DFT results

At the DD-r2SCANH with spin-orbit coupling level, CsMg2P3O10 in Pbcn shows a bandgap difference (lowest direct − fundamental, DD-r2SCANH) of 0.00 eV.
According to HSE06, TaI2Cl2 in Immm has a calculated electronic band gap of 2.0 eV.
According to RPBE, the Pd3Ge (101) surface in I4/mcm has a hydrogen adsorption energy calculated with the RPBE functional of -0.38 eV.
At the HSE06 level, Zn4MgTe5 in P3m1 shows a calculated electronic band gap of 2.3 eV.